Calculations on iron interstitial migration in cubic yttrium sesquioxide (path: the lowest for long-range travel, charge 0) with HSE (remark: a rival form or path lies close; not checked against measurements) yield a migration volume (positive if pressure raises the barrier) of 1.5 Å³.

With r²SCAN, we obtain for Ge at the coincidence interface of Ru(0001) with Ti-terminated TiN(111) (most stable site, one solute atom per 1.01 nm², matched at 16:13 surface cells, rotated by 13.9°, TiN strained by 0.3% and 0.3%) (remark: an idealized interface, with no sites tried inside the TiN) a shortest Ge-Ru distance from the solute of 2.63 Å, a shortest Ge-Ti distance from the solute of 2.74 Å, a Bader charge of the Ge solute of -0.30 e, a Hirshfeld magnetic moment of the Ge solute of 0.00 μB and a Voronoi volume of the Ge solute of 14.7 Å³.

With r2SCAN+rVV10, we obtain for an isolated Al adatom on single-layer MoTe₂ (unreacted with the surface) (remark: this method missed its lab check) a binding energy against the free atom (positive if bound) of 1.44 eV.

Calculations on an interstitial platinum atom in zircon (ZrSiO₄) with r²SCAN yield a distance from the Pt atom to its nearest neighbour, O (charge +4) of 1.99 Å, a distance from the Pt atom to its nearest neighbour, O (charge +3) of 1.99 Å, a distance from the Pt atom to its nearest neighbour, O (charge +2) of 1.98 Å, a distance from the Pt atom to its nearest neighbour, O (charge +1) of 2.01 Å, a distance from the Pt atom to its nearest neighbour, O (charge 0) of 2.01 Å and a distance from the Pt atom to its nearest neighbour, Si (charge -2) of 2.21 Å.

Calculations on oxygen vacancy near the a-HfO₂/a-SiO₂ interface (2.0 Å into the a-HfO₂ from interface 1) with TASK (remark: one site in one model; shallow levels aren't counted; the defect moves or rebonds away from this site; a lower structure may be missing) yield a stable charge with the Fermi level at the VBM of amorphous HfO2 of 2 e and a stable charge with the Fermi level at the CBM of amorphous HfO2 of -2 e.

With HSE06 on r2SCAN geometries, we obtain for As-site O at the As core of the 90° Lomer dislocation in gallium monoarsenide (F4̄3m) (Burgers vector 1/2⟨110⟩, line along ⟨110⟩, glide plane (001), core structure: 5/7 ring, one defect per 16.0 Å of line) (remark: the same calculation in r2SCAN missed its lab check in Si; includes the potential of a charged line, which depends on the cell; the crystal between the cell's cores is strongly sheared) a binding energy to the dislocation (positive if they attract, Fermi level 0.28 eV above the valence band) of 1.42 eV and a binding energy to the dislocation (positive if they attract, Fermi level 0.69 eV above the valence band) of 1.48 eV.

Calculations on an O atom (bonded to 3 In and 1 Zn at 2.06 to 2.16 Å) in amorphous indium zinc oxide with an atomic In:Zn ratio of 1:1 (defect-free, melt-quenched sample 5) with LAK on r2SCAN geometries (remark: such values missed their lab check; a learned potential made the glass) yield a quadrupole coupling C_Q of ¹⁷O of -3.26 MHz.

With r2SCAN+rVV10 on rev-vdW-DF2 geometries, we obtain for an ordered monolayer of the amine C4H11N (R-NH2 → RNH2*, R = butyl) on bare WC(0001), ending in W (surface density 5.47 molecules per nm², 2 in each cell) (remark: not checked against measurements) a reaction energy per molecule (from the uncoated surface and the gas, negative if favourable) of -1.32 eV and a work function of the uncoated surface of 5.15 eV.